Computed values

[RPBE] Σ57 (445)[1-10] symmetric tilt grain boundary in fcc Al (remark: the same calculation in r2SCAN missed its lab check): GB energy = 0.344 J/m^2
[RPBE] Σ59 (7-13)[11-2] symmetric tilt grain boundary in fluorite CoSi2 (remark: not checked against measurements; may include another fault beside the boundary; a lower structure may exist): GB energy = 0.990 J/m^2
[r²SCAN] Σ67 (972) CSL boundary with symmetric tilt about [-111] in FCC rhodium (remark: this method missed its lab check): GB energy = 1.564 J/m^2, grain boundary excess volume per unit area = 0.32 Å
[GGA-PBEsol] the Σ77 (645)[11-2] symmetric tilt grain boundary in bcc Mo (remark: the same calculation in r2SCAN missed its lab check): GB energy = 2.022 J/m^2
[r²SCAN] asymmetric 43.2° grain boundary (5 -8 4)/(-10 -2 1) (Σ35) in bcc W (remark: not checked against measurements): GB energy = 2.64 J/m^2
[RPBE] (101)[010] STGB in C11b MoSi2 (remark: not checked against measurements): GB energy = 0.603 J/m^2
[RPBE] Σ3 (44-5)/(-2-27)[1-10] ATGB of CsCl-type RhAl (remark: not checked against measurements): GB energy = 0.889 J/m^2
[r²SCAN] the Σ13 (001) twist grain boundary in fcc Cu (remark: this method missed its lab check): GB energy = 0.747 J/m^2, interfacial excess volume per unit area = 0.25 Å
[r²SCAN] Σ3 (112)[1-10] symmetric tilt grain boundary in L12 Al3Sc (remark: not checked against measurements): GB energy = 0.94 J/m^2, interfacial excess volume per unit area = 0.29 Å
[r²SCAN] Σ3 (22-1)/(001) [1-10] asymmetric tilt grain boundary in iridium, fcc phase (remark: this method missed its lab check): GB energy = 1.398 J/m^2, interfacial excess volume per unit area = 0.26 Å